Crystal & Space group & System & experimental value & Functional & Remark & Result \\
\hline
ThCoC & P42/mmc & - & - & DFT (r2SCAN) & - & average volume per atom 16.6 Å³/atom \\
Cs7SiAs7SeS14 & P1 & - & - & hybrid DFT (HSE06) & - & theoretical electronic band gap 2.72 eV \\
CuZnTeI & R3m & - & - & hybrid DFT (HSE06) & - & theoretical smallest direct gap 2.46 eV; theoretical Eg^SOC 2.19 eV \\
YBiThTe2 & R3m & neutral V_Te defect & - & r2SCAN+D4 & - & net moment change per monovacancy (ΔM_vac) 0.00 μ_B \\
TiTa3Ni2 & Fmm2 & - & - & DFT (r2SCAN) & - & ΔEf -0.25 eV atom⁻¹ \\
fergusonite LuNbO4 & C2/c & - & - & hybrid DFT (HSE06) & - & theoretical electronic band gap 5.23 eV \\
Mg2Ta2W4Ru3 & I4/mmm & - & - & DFT (r2SCAN) & - & G 100 GPa; E 247 GPa \\
Tl2ZrO3 & Cmcm & - & - & HSEsol & - & average volume per atom 18.3 Å³/atom \\
BaBeSi (20-23) & P63/mmc & - & - & r2SCAN+rVV10 & - & specific surface energy 0.87 J/m² \\
B2 ScRh & - & - & band gap = 0 eV (CsCl type, a metal, no gap) & DFT (r2SCAN) & - & theoretical electronic band gap 0.00 eV \\
Cs8H3S & R-3m & - & - & DFT (r2SCAN) & - & average volume per atom 57.8 Å³/atom \\
W3B2C2 & P63/mmc & - & - & DFT (r2SCAN) & - & average volume per atom 10.1 Å³/atom \\
Sc3HfZrCN4 & P63mc & - & - & DFT (r2SCAN) & - & ΔEf -1.83 eV atom⁻¹ \\
RbNb5O13 & Immm & - & - & DFT (r2SCAN) & - & total magnetic moment per atom 0.00 μ_B/atom \\
In25Se24 & P-31m & - & - & r2SCAN+rVV10 & - & ΔEf -0.59 eV atom⁻¹ \\
Al2BiSb & P-4m2 & - & - & DFT (r2SCAN) & - & average volume per atom 30.8 Å³/atom \\
Hf15RuO32 & P1 & - & - & DFT (r2SCAN) & - & ΔEf -3.61 eV atom⁻¹ \\
Hf3C2As2 & R-3m & - & - & DFT (PBEsol) & - & bulk modulus B 169 GPa \\
Cs5Y4O8 & R-3m & - & - & r2SCAN+rVV10 & - & bulk modulus B 16 GPa \\
ordered ReAlGe0.5Si0.5 & P4mm & H_i defect & - & DFT (r2SCAN) & in a cell of 24 atoms, may include the filling of a band & binding energy for single-H insertion -1.40 eV \\
LiBS2 & I-42d & - & - & DFT (r2SCAN) & - & mass per unit volume 2.30 g/cm³; energy relative to competing phases 3 meV per atom; E_coh per atom 4.34 eV atom⁻¹ \\
IrS2 (001) & P-1 & slab: large & - & DFT (r2SCAN) & - & DFT-r2SCAN adsorption energy of atomic hydrogen -0.31 eV; DFT-r2SCAN CO adsorption energy -0.05 eV; E_ads(H) − E_ads(CO) (r²SCAN) -0.26 eV \\
Ta2WN5 (20-3) & C2/m & - & - & DFT (r2SCAN) & - & work function φ 4.23 eV \\
Be8Sn5Se10Cl16 & P-1 & - & - & DFT (r2SCAN) & - & average volume per atom 29.0 Å³/atom \\
LiAsTeO6 & P42nm & - & - & r2SCAN+rVV10 & - & total magnetic moment per atom 0.00 μ_B/atom \\
TaW3B4 (001) & Pmm2 & - & - & DFT (r2SCAN) & - & specific surface energy 2.82 J/m² \\
Al2SnO4 & Cm & - & - & DFT (r2SCAN) & - & average volume per atom 13.6 Å³/atom \\
Lu3Zr4Pd4 & I4/mmm & - & - & DFT (r2SCAN) & - & mass per unit volume 9.45 g/cm³; energy relative to competing phases 66 meV per atom; E_coh per atom 5.33 eV atom⁻¹; electronic density of states at the Fermi level N(EF) 0.62 per eV per atom \\
Ta2ReB2 & Pmmn & - & - & DFT (PBEsol) & - & ΔEf -0.67 eV atom⁻¹ \\
Ba3SiO & Pnma & - & - & r2SCAN+rVV10 & - & ΔEf -1.33 eV atom⁻¹ \\
ScHf3N4Te2 & P-3m1 & - & - & a learned potential, on a structure that the potential relaxed and DFT didn't & - & MLIP-relaxed volume (no DFT relaxation) 16.35 Å³/atom; formation energy from a machine-learning potential on its own relaxed structure without DFT relaxation -1.573 eV atom⁻¹; ΔE_MLIP vs. competing phases (MLIP-relaxed, not DFT-relaxed) 51 meV per atom \\
TaMo5Te8 & P31 & - & - & DFT (r2SCAN) & - & G 15 GPa; E 39 GPa \\